Compound; Symmetry; Theory; Remark; Result
InGeTe₃; P3̄1m, No. 162; rVV10; doubtful: the gap is so narrow that the bands may be inverted; direction-averaged hole mass m_h (harmonic mean) 0.426 m0
CaAgSeCl; R3̄m, No. 166; HSE06+D3; -; V/N 24.7 Å3/atom